Computed values

Formula & Symmetry & Case & Method & Remark & Result \\
\hline
Hf$_2$GeSiO$_8$ & Cmm2 & +1.8% shear deformation between [001] and [100] & GGA-PBEsol & - & harmonic average of the effective mass of holes over crystal directions 2.029 mₑ; strain energy 1.233 meV atom⁻¹; τ$_{shear}$ 2.108 GPa \\
HfNiSi & F-43m & - & GGA-PBE & - & harmonic average of the effective mass of holes over crystal directions 0.651 mₑ \\
SnSi$_3$ & P$\bar{4}$m2 & - & r²SCAN & - & harmonic average of the effective mass of holes over crystal directions 0.168 mₑ \\
CdCl2-type MnCl$_2$ & - & - & DFT-LDA & not the ground state; doubtful & harmonic average of the effective mass of holes over crystal directions 1.404 mₑ \\
Ba2SrTi3O9 & P-3m1 & - & r2SCAN+rVV10 & - & harmonic average of the effective mass of holes over crystal directions 1.167 mₑ \\
HfTiO4 & Cm & - & r²SCAN & doubtful & harmonic average of the effective mass of holes over crystal directions 7.596 mₑ \\
SiGe$_5$N$_8$ & I$\bar{4}$ & - & r²SCAN & doubtful & harmonic average of the effective mass of holes over crystal directions 1.480 mₑ \\
ScInAlN$_3$ & P3m1 & - & GGA-PBE & - & harmonic average of the effective mass of holes over crystal directions 0.625 mₑ \\
PtPdS$_4$ & - & two-dimensional structure, in-plane strain: +3%, biaxial & GGA-PBE & doubtful & harmonic average of the effective mass of holes over crystal directions 1.003 mₑ \\
In2PO5 & P-1 & -1% biaxial strain in the (001) plane & GGA-PBE & - & harmonic average of the effective mass of holes over crystal directions 2.391 mₑ \\
MgZnBr4 & Cmmm & - & PBE+D3 & - & harmonic average of the effective mass of holes over crystal directions 1.186 mₑ \\
Cu$_3$NbSe$_3$S & R3m & (11$\bar{2}$0) biaxial strain, ε = -1% & RPBE & - & harmonic average of the effective mass of holes over crystal directions 0.632 mₑ \\
As$_4$Se$_4$BrClI$_2$ & - & two-dimensional structure, uniaxially strained by +2.25% along a shortest lattice vector, transverse dimensions unchanged & GGA-PBE & - & harmonic average of the effective mass of holes over crystal directions 1.124 mₑ \\
In$_2$Ga$_6$Se$_5$S$_3$ & P3m1 & - & r2SCAN+D3(BJ) & - & harmonic average of the effective mass of holes over crystal directions 0.333 mₑ \\
SrCdF$_4$ & P4/mmm & - & WC & doubtful & harmonic average of the effective mass of holes over crystal directions 1.931 mₑ \\
CdHgZnSe$_3$ & Imm2 & - & revTPSS & - & harmonic average of the effective mass of holes over crystal directions 0.110 mₑ \\